First-principles data

We ran revTPSS on intermetallic OsRuRh8 (P2/m, No. 10) ((100) in-plane biaxial strain of -3%) (remark: doubtful: the average over energy may be far from the value at the Fermi level itself, and can even change the other way) and found that its density of states within about 0.2 eV of the Fermi energy is 1.107 states/eV per atom.

We ran r2SCAN meta-GGA on intermetallic Ru2Ir9Co (P4/mmm, No. 123) (+1% (100) biaxial strain, out-of-plane dimension fixed) and found that its theoretical energy band gap is 0.00 eV.